First-principles data

formula & symmetry & theory & result \\
\hline
orthorhombic AuMg$_2$Pt$_5$ & No. 55 & DFT-r2SCAN & L* value 86; redness (a*) -5; CIELAB yellow-blue coordinate b* 3; C*$_{ab}$ 6 \\
KNaTeO3·3H2O & No. 159 & DFT-r2SCAN & mean Bader effective charge Q$_B$ of K 0.87 e; mean Bader effective charge Q$_B$ of Na 0.89 e; mean Bader effective charge Q$_B$ of H 0.62 e; mean Bader effective charge Q$_B$ of Te 2.25 e; mean Bader effective charge Q$_B$ of O -1.29 e \\